Calculations on anatase-type zirconium oxide in I41/amd, #141 with DFT (PBE) (remark: doubtful) yield a harmonic mean of the directional hole effective masses of 1.209 m0.